{"compound": "NbFeS4", "space_group": "P-6m2", "method": "PBE+D3(BJ)", "E_f [eV atom⁻¹]": -0.78}
{"compound": "GeAl2Te4", "space_group": "R-3m", "method": "LDA", "remark": "doubtful: it includes the strain energy of another functional's geometry", "E_f [eV atom⁻¹]": -0.07}
{"compound": "VTi2HfSi4", "space_group": "Pmm2", "method": "GGA-PBEsol", "E_f [eV atom⁻¹]": -0.50}
{"compound": "AlGaIn4N6", "space_group": "P3m1", "method": "PET-OMAD-S (machine-learned potential)", "E_f [eV atom⁻¹]": -0.28}
{"compound": "TaAsBr", "space_group": "P-6m2", "method": "PET-OMat-S (machine-learned potential)", "remark": "doubtful: it includes the strain energy of another functional's geometry", "E_f [eV atom⁻¹]": -0.25}
{"compound": "hexagonal gallium phosphide", "experimental value": "GaP (cubic, F-43m): formation enthalpy = -102 kJ/mol", "method": "r²SCAN", "E_f [eV atom⁻¹]": -0.52}
{"compound": "AlInCu2O4", "space_group": "C2/m", "method": "SevenNet-l3i5 (machine-learned potential)", "E_f [eV atom⁻¹]": -1.56}
{"compound": "AgLa4LiO8", "space_group": "Cmmm", "method": "PBE+D3(BJ)", "remark": "doubtful: it includes the strain energy of another functional's geometry", "E_f [eV atom⁻¹]": -2.66}